formula	space group	case	functional	result
TiIr	Cmmm, No. 65	-1.5% isotropic strain within the (001) plane	PBEsol+DMFT	highest long-lived on-site d-electron moment in the paramagnetic (PM) phase 0.104 μB; maximum instantaneous local moment of a d shell 1.569 μB; m*/m_band 1.114
Hf2TiMnAl3	P6mm, No. 183	uniaxial strain ∥ [11-20]: -2%	PBEsol+DMFT	highest long-lived on-site d-electron moment in the paramagnetic (PM) phase 1.937 μB; maximum instantaneous local moment of a d shell 2.723 μB; m*/m_band 2.309
CuO	P42/mmc, No. 131	uniaxial ε_[100] = -2.4%, ε_⊥ = 0	PBEsol+DMFT	highest long-lived on-site d-electron moment in the paramagnetic (PM) phase 0.833 μB; maximum instantaneous local moment of a d shell 0.939 μB
Cu4SSeTe2	P3m1, No. 156	+1% isotropic strain within the (10-10) plane	PBEsol+DMFT	highest long-lived on-site d-electron moment in the paramagnetic (PM) phase 0.027 μB; maximum instantaneous local moment of a d shell 0.475 μB; m*/m_band 1.015
W2Co3Cu	R-3m, No. 166	-	PBEsol+DMFT	highest long-lived on-site d-electron moment in the paramagnetic (PM) phase 0.341 μB; maximum instantaneous local moment of a d shell 1.500 μB; m*/m_band 1.397
VWIr2	Cmmm, No. 65	-	PBEsol+DMFT	highest long-lived on-site d-electron moment in the paramagnetic (PM) phase 0.241 μB; maximum instantaneous local moment of a d shell 1.852 μB; m*/m_band 1.145
NiW3B4	Cm, No. 8	[100], [010] shear strain component = +5.4%	PBEsol+DMFT	highest long-lived on-site d-electron moment in the paramagnetic (PM) phase 0.058 μB; maximum instantaneous local moment of a d shell 1.048 μB; m*/m_band 1.081
VMoGe4	C2/m	-	PBEsol+DMFT	highest long-lived on-site d-electron moment in the paramagnetic (PM) phase 0.295 μB; maximum instantaneous local moment of a d shell 1.886 μB; m*/m_band 1.231
Ru2Ni	I4/mmm	-	PBEsol+DMFT	highest long-lived on-site d-electron moment in the paramagnetic (PM) phase 0.158 μB; maximum instantaneous local moment of a d shell 1.587 μB; m*/m_band 1.417
VGa	Cmcm, No. 63	-	PBEsol+DMFT	highest long-lived on-site d-electron moment in the paramagnetic (PM) phase 0.286 μB; maximum instantaneous local moment of a d shell 1.950 μB; m*/m_band 1.372
WVS3Se	P3m1	+1.5% biaxial strain in the (0001) plane, other dimensions held	PBEsol+DMFT	highest long-lived on-site d-electron moment in the paramagnetic (PM) phase 0.542 μB; maximum instantaneous local moment of a d shell 1.832 μB; m*/m_band 1.532
MgCo3Al2	P4/mmm, No. 123	-	PBEsol+DMFT	highest long-lived on-site d-electron moment in the paramagnetic (PM) phase 0.120 μB; maximum instantaneous local moment of a d shell 1.325 μB; m*/m_band 1.410
ZrV2S4Se2	P-3m1, No. 164	-1.5% isotropic strain within the (0001) plane	PBEsol+DMFT	highest long-lived on-site d-electron moment in the paramagnetic (PM) phase 0.793 μB; maximum instantaneous local moment of a d shell 1.941 μB; m*/m_band 1.755
HfTiIr6	Fm-3m, No. 225	-	PBEsol+DMFT	highest long-lived on-site d-electron moment in the paramagnetic (PM) phase 0.000 μB; maximum instantaneous local moment of a d shell 1.562 μB; m*/m_band 1.008
ScTi2PtN	I4/mcm	-	PBEsol+DMFT	highest long-lived on-site d-electron moment in the paramagnetic (PM) phase 0.114 μB; maximum instantaneous local moment of a d shell 1.567 μB; m*/m_band 1.163
CaNi4S2O6	P-3m1, No. 164	-	PBEsol+DMFT	highest long-lived on-site d-electron moment in the paramagnetic (PM) phase 0.606 μB; maximum instantaneous local moment of a d shell 1.281 μB; m*/m_band 2.256
Ru2IrAg	Pmmm	-	PBEsol+DMFT	highest long-lived on-site d-electron moment in the paramagnetic (PM) phase 0.207 μB; maximum instantaneous local moment of a d shell 1.597 μB; m*/m_band 1.215
Zr3RhSi3Ge2	P-62m, No. 189	-	PBEsol+DMFT	highest long-lived on-site d-electron moment in the paramagnetic (PM) phase 0.043 μB; maximum instantaneous local moment of a d shell 1.161 μB; m*/m_band 1.010
RuGe2	Pnnm, No. 58	in the PtGe2 lattice	PBEsol+DMFT	highest long-lived on-site d-electron moment in the paramagnetic (PM) phase 0.000 μB; maximum instantaneous local moment of a d shell 1.409 μB; m*/m_band 1.025
half-Heusler TiPtGe	F-43m	-	PBEsol+DMFT	highest long-lived on-site d-electron moment in the paramagnetic (PM) phase 0.053 μB; maximum instantaneous local moment of a d shell 1.573 μB
Hf2Mo	Cmcm, No. 63	uniaxial strain ∥ [010]: +2%	PBEsol+DMFT	highest long-lived on-site d-electron moment in the paramagnetic (PM) phase 0.164 μB; maximum instantaneous local moment of a d shell 1.725 μB; m*/m_band 1.071
MoSiGe	P3212	+0.75% biaxial strain in the (0001) plane	PBEsol+DMFT	highest long-lived on-site d-electron moment in the paramagnetic (PM) phase 0.015 μB; maximum instantaneous local moment of a d shell 1.700 μB
NbBSe	R-3m, No. 166	uniaxial strain ∥ [1-100]: +1.5%	PBEsol+DMFT	highest long-lived on-site d-electron moment in the paramagnetic (PM) phase 0.053 μB; maximum instantaneous local moment of a d shell 1.681 μB; m*/m_band 1.056
PdP2	C2/c	-	PBEsol+DMFT	highest long-lived on-site d-electron moment in the paramagnetic (PM) phase 0.000 μB; maximum instantaneous local moment of a d shell 0.772 μB
Sc2TiGaO	P4/mmm, No. 123	-	PBEsol+DMFT	highest long-lived on-site d-electron moment in the paramagnetic (PM) phase 0.460 μB; maximum instantaneous local moment of a d shell 1.669 μB; m*/m_band 1.355
WRu2Ni	I4/mmm, No. 139	-	PBEsol+DMFT	highest long-lived on-site d-electron moment in the paramagnetic (PM) phase 0.128 μB; maximum instantaneous local moment of a d shell 1.540 μB; m*/m_band 1.264
Co2N	Pnnm, No. 58	-	PBEsol+DMFT	highest long-lived on-site d-electron moment in the paramagnetic (PM) phase 0.296 μB; maximum instantaneous local moment of a d shell 1.548 μB; m*/m_band 1.638
SrTi2Pt2	I4/mmm, No. 139	-	PBEsol+DMFT	highest long-lived on-site d-electron moment in the paramagnetic (PM) phase 0.135 μB; maximum instantaneous local moment of a d shell 1.651 μB; m*/m_band 1.151
Ti3Ru	Immm, No. 71	-	PBEsol+DMFT	highest long-lived on-site d-electron moment in the paramagnetic (PM) phase 0.154 μB; maximum instantaneous local moment of a d shell 1.646 μB; m*/m_band 1.189
Ni6AlAs	P4/mmm, No. 123	-	PBEsol+DMFT	highest long-lived on-site d-electron moment in the paramagnetic (PM) phase 0.121 μB; maximum instantaneous local moment of a d shell 1.004 μB; m*/m_band 1.592
Zr6CoIn2	P-62m, No. 189	-	PBEsol+DMFT	highest long-lived on-site d-electron moment in the paramagnetic (PM) phase 0.092 μB; maximum instantaneous local moment of a d shell 1.454 μB; m*/m_band 1.024
HfPtNi2	P4/mmm	-	PBEsol+DMFT	highest long-lived on-site d-electron moment in the paramagnetic (PM) phase 0.039 μB; maximum instantaneous local moment of a d shell 1.011 μB; m*/m_band 1.169